DFT results

When rhombohedral CaLaSe2 (space group R-3m) is calculated with SevenNet-l3i5 (machine-learned potential), the elastic constant C44 is 40.79 GPa, the Poisson's ratio νH in the Hill approximation is 0.293, the longitudinal sound velocity vl (polycrystalline) is 4.206 km s⁻¹, the transverse acoustic velocity vT in polycrystalline form is 2.277 km s⁻¹ and the ΘD (elastic) is 250.9 K.

We ran vdW-DF-cx on CsOsF6 (space group R-3) and found that its elastic constant C44 is 4.48 GPa, its maximum site-projected spin moment is 1.965 Bohr magnetons, its Poisson's ratio νH in the Hill approximation is 0.269, its longitudinal sound velocity vl (polycrystalline) is 2.227 km s⁻¹, its transverse acoustic velocity vT in polycrystalline form is 1.252 km s⁻¹ and its ΘD (elastic) is 157.8 K.

When BaAg2GaGe (space group I-4m2) is calculated with PET-MAD-S 1.6 (machine-learned potential), the elastic constant C44 is 23.87 GPa, the Poisson's ratio νH in the Hill approximation is 0.337, the longitudinal sound velocity vl (polycrystalline) is 3.354 km s⁻¹, the transverse acoustic velocity vT in polycrystalline form is 1.662 km s⁻¹ and the ΘD (elastic) is 192.7 K.

We ran MACE-MPA-0 (machine-learned potential) on trigonal MgCd2Zn3Se6 (space group P3m1) and found that its elastic constant C44 is 14.53 GPa, its Poisson's ratio νH in the Hill approximation is 0.331, its longitudinal sound velocity vl (polycrystalline) is 3.840 km s⁻¹, its transverse acoustic velocity vT in polycrystalline form is 1.928 km s⁻¹ and its ΘD (elastic) is 216.3 K.

When tetragonal La2RhZnC (space group P4/mmm) is calculated with PET-MAD-S 1.6 (machine-learned potential), the elastic constant C44 is 21.50 GPa, the Poisson's ratio νH in the Hill approximation is 0.338, the longitudinal sound velocity vl (polycrystalline) is 4.425 km s⁻¹, the transverse acoustic velocity vT in polycrystalline form is 2.191 km s⁻¹ and the ΘD (elastic) is 260.6 K.

When Ti2HfRh3 (space group P4/mmm) is calculated with SevenNet-l3i5 (machine-learned potential), the elastic constant C44 is 40.13 GPa, the Poisson's ratio νH in the Hill approximation is 0.454, the longitudinal sound velocity vl (polycrystalline) is 4.394 km s⁻¹, the transverse acoustic velocity vT in polycrystalline form is 1.277 km s⁻¹ and the ΘD (elastic) is 172.6 K.

When Sc2Ge (space group P-3m1) is calculated with optPBE-vdW, the elastic constant C44 is 8.72 GPa.

When trigonal Na3IF2 (space group P-3m1) is calculated with PET-MAD-S 1.6 (machine-learned potential), the elastic constant C44 is 21.93 GPa, the Poisson's ratio νH in the Hill approximation is 0.274, the longitudinal sound velocity vl (polycrystalline) is 3.886 km s⁻¹, the transverse acoustic velocity vT in polycrystalline form is 2.168 km s⁻¹ and the ΘD (elastic) is 272.0 K.

We ran PET-OMAD-S+D3(BJ) (machine-learned potential) on rhombohedral Ga5NP4 (space group R3m) and found that its elastic constant C44 is 42.16 GPa, its Poisson's ratio νH in the Hill approximation is 0.284, its hardness (Vickers, empirical estimate) is 7.095 GPa, its longitudinal sound velocity vl (polycrystalline) is 5.860 km s⁻¹, its transverse acoustic velocity vT in polycrystalline form is 3.216 km s⁻¹ and its ΘD (elastic) is 408.9 K.

We ran PET-MAD-S 1.6 (machine-learned potential) on tetragonal ZrAu5P (space group P4/mmm) and found that its elastic constant C44 is 8.42 GPa and its Poisson's ratio νH in the Hill approximation is 0.448.

When tetragonal CuAg2SnTe4 (space group I-42m) is calculated with SevenNet-l3i5 (machine-learned potential), the elastic constant C44 is 17.08 GPa, the Poisson's ratio νH in the Hill approximation is 0.366, the longitudinal sound velocity vl (polycrystalline) is 3.015 km s⁻¹, the transverse acoustic velocity vT in polycrystalline form is 1.388 km s⁻¹ and the ΘD (elastic) is 146.6 K.

When rhombohedral MgHgS2 (space group R-3m) is calculated with DFT-LDA, the elastic constant C44 is -21.80 GPa.